Computed values

Crystal & Space group & System & Theory & Remark & Result & experimental value \\
\hline
PtNi₆ & C2/m & (1 0 0) surface plane, 5.0 Å thick film & LDA & - & electronic DOS in a window of about ±0.2 eV centered on the Fermi energy 1.772 states/eV per atom; spin polarization ratio near the Fermi energy -73.67 % & - \\
Ni & Fm-3m & (110) surface, 3.7 Å film & GGA-PBEsol & - & magnetic moment per atom 0.75 μB per atom & - \\
ordered PtGe₀.₅Si₀.₅ & Pmma & (1 0 0) surface plane, 9.8 Å thick film & r²SCAN & doubtful: it includes the strain energy of another functional's geometry & surface energy 0.59 J/m² & - \\
Mo & - & (0 0 1) surface plane, 7.8 Å thick film & PW91 & - & electronic DOS in a window of about ±0.2 eV centered on the Fermi energy 1.380 states/eV per atom & - \\
ZrHO & F-43m & - & MACE-MPA-0 (machine-learned potential) & - & ZrH₂–ZrO₂ mixing energy (Fm-3m endmembers as reference) 167.8 meV per atom & - \\
Mg₃La₃TlGa₂ & P3 & - & GGA-PBE & - & calculated E_LUMO − E_HOMO 0.000 eV & - \\
CsBa2PI2 & P-6m2 & S substituting for I, 1 in 8 & r²SCAN & - & a 4.717 Å; cell length c 13.58 Å; avg. dopant–NN distance (6 neighbors) 3.391 Å; ΔV_atom/V_atom -2.052 % & - \\
ordered MoS₁.₂₅Se₀.₇₅ & Pm & chlorine substitutional on sulfur (site 5 of 5), dopant: Cl, 10% & PBE+D3(BJ) & - & a 5.521 Å; lattice parameter b 3.192 Å; cell length c 12.34 Å; avg. dopant–NN distance (3 neighbors) 2.495 Å; ΔV_atom/V_atom -0.276 % & - \\
CaAl2Si2 & - & (11-20) film, about 8 Å thick & GGA-PBE & - & a 7.082 Å; lattice parameter b 7.196 Å; mean distance to the closest neighbouring atom 2.584 Å; thickness excluding van der Waals radii 6.586 Å & - \\
ordered Rb₀.₅K₀.₅H & R-3m & - & PBE+D3(BJ) & - & calculated bandgap energy 3.11 eV & - \\
MgSnGeSiN₄ & P1 & - & PBE0@PBE & - & calculated bandgap energy 3.12 eV & - \\
α-quartz SiO₂ & P3₂21 & (0001) surface plane, 7.3 Å thick film & HSE06@PBE & - & ionization potential 9.87 eV & SiO2 (amorphous): ionisation energy 9.4 eV \\